First-principles data

crystal & space group & method & remark & InAs–AlAs mixing energy (F-43m endmembers as reference) [meV atom⁻¹] \\
\hline
In3AlAs4 & P-43m, cubic & PBE0 & doubtful: it includes the strain energy of another functional's geometry & 8.956 \\
InAl3As4 & P-43m, cubic & GFN1-xTB (tight binding) & - & -196.3 \\
CuAu-I InAlAs2 & - & LAK & - & 22.34 \\